{"compound": "bare monoclinic HfO2(-111)", "system": "surface Hf atom (bonded to 6 O, and to O of the adsorbate; 1.3 Å below the adsorbate-free surface's top heavy atom) beside intact adsorbed MeOH, coverage 0.76 per nm²", "method": "PBEsol ΔSCF on r2SCAN+rVV10 geometries", "remark": "its lab check passed, but had no case like this; its calibration, in a metal, may not carry over; less sure for a transition metal in a compound", "core-level Hf 4f7/2 binding energy (from the vacuum level of the adsorbate-free surface, calibrated to one measured line) [eV]": 21.31}